Benchmark for Ba2TlTaO6 (Fm-3m)

### Lattice constant a
| source | value | notes |
|---|---|---|
| DFT-HSE06 | 8.408 Å | calculated |
| DFT-r2SCAN | 8.431 Å | calculated |
| experiment | 8.42 Å | ordered perovskite |